DFT results

hexagonal CaAuAs in P6₃mc, #186, (112̄0) slab, 11.0-Å-thick slab / HSE06 (remark: doubtful: it includes the strain energy of another functional's geometry) / surface energy γ 0.59 J/m2